LaScPt2Ge2 (P-3m1, no. 164), (10-10) facet, film thickness 15.1 Å by vdW-DF-C09 → density of states within about 0.2 eV of the Fermi energy 0.534 states/eV per atom
Au8Ag, film, in (110) orientation,, ~12 Å thick ({100} of the parent cubic lattice), outermost Au replaced by Pd by hybrid DFT (HSE06) → vacuum work function 4.99 eV
Cu8SnGe (P422, no. 89) by DFT (r2SCAN) → bulk modulus K 120 GPa
zinc-blende beryllium polonide, (110) facet, film thickness 8.2 Å by HISS+SOC → ionization energy 4.86 eV
ZrTaCoNi3 (R3m, no. 160) by WC (remark: doubtful: it includes the strain energy of another functional's geometry) → ΔE_mix vs. F-43m ZrTaCo4 and F-43m ZrTaNi4 -3.798 meV atom⁻¹
Y2Zn2Al, film, in (100) orientation,, roughly 10 angstroms thick, using the ordered phase's crystallographic axes, outermost yttrium atoms replaced by lanthanum by DFT (PBEsol) → computed band gap 0.00 eV
VMoMnFeAl (R3m, no. 160), (11-20) facet, film thickness 4.1 Å by HISS → density of states within about 0.2 eV of the Fermi energy 0.569 states/eV per atom
FeRh2Ge (I4/mmm, no. 139), (100) facet, film thickness 7.9 Å by hybrid DFT (HSE06) (remark: doubtful: it includes the strain energy of another functional's geometry) → E_surf 1.92 J/m2
Rh2AgSi (P4/mmm, no. 123) by DFT (r2SCAN) → E_form -0.48 eV per atom
WPtAl (I-4m2, no. 119), substitutional Cd on the Al site (next to 6 Pt and 6 W), sublattice concentration 1/8 by HSEsol → density of states within about 0.4 eV of the Fermi energy 0.370 states/eV per atom
Na3Ba3AsSb2, (10-10) film, about 7 Å thick (on the ordered crystal's own axes), with Ca for the outermost Ba by mBEEF → computed min. direct gap 0.449 eV
Al2NP (Pmc21), (110) surface, 9.0 Å film by r2SCAN+D3(BJ)-ATM → electron affinity (EA) 3.26 eV
MnB (Cmcm) by hybrid DFT (HSE06) → density of states within about 0.4 eV of the Fermi energy 0.264 states/eV per atom, spin polarisation in the vicinity of the Fermi level -22.45 %, largest local magnetic moment (spin contribution) 3.174 μ_B
Zn5S3Se2 (Imm2), (010) surface, 9.7 Å film by Stillinger-Weber (force field) → E_surf 1.13 J/m2
SrMg2Pt (R3m, no. 160), (11-20) facet, film thickness 6.9 Å by hybrid DFT (HSE06) → computed band gap 0.00 eV
Ba2Zn2Al (C2/m, no. 12) by vdW-DF2 → density of states within about 0.2 eV of the Fermi energy 0.863 states/eV per atom
CaSn3S4 (Cmmm, no. 65), substitutional As on the S site (next to 2 Ca and 4 Sn), sublattice concentration 1/16 by DFT (PBEsol) → substitutional energy 1.43 eV
Ba2VO4 (Fmmm) by PBEsol+DMFT → max. long-lived d moment (PM state) 0.943 μ_B, largest unscreened (instantaneous) d-shell local moment 1.565 μ_B, quasi-particle mass in units of the bare band mass 6.390
YCo2Si2 (I4/mmm) by TM → density of states within about 0.4 eV of the Fermi energy 0.575 states/eV per atom
Cs2CaClI3 (Immm, no. 71) by DFT (PBEsol) (remark: without LO-TO splitting) → highest-frequency Γ mode without LO–TO splitting 263 cm^-1
Ag2HgGeS3Te (Cm, no. 8), (010) facet, film thickness 4.0 Å by HISS → computed band gap 2.88 eV
CaY2Au2CuIn3 (Amm2, no. 38), (110) facet, film thickness 7.1 Å by DFT (PBEsol) → vacuum work function 3.37 eV
WTe2 (P-6m2) by r2SCAN+rVV10 → average volume per atom 26.6 Å3/atom
Ta2NbRu4Co5 (Pm), neutral Ta vacancy (next to 6 Co and 6 Ru), 24-atom cell by HISS → density of states within about 0.4 eV of the Fermi energy 0.643 states/eV per atom